Simulation summary

[PBEsol+D3(BJ)] SrBiBS4(110) slab in C2/m, #12, 11.2 Å film: ionization potential (IP) = 5.45 eV
[HSE] La3Au8Al3 in P-1, neutral Al vacancy (5-fold site), 28-atom cell, from the pure elements (remark: doubtful: it includes the strain energy of another functional's geometry): E_form = 1.84 eV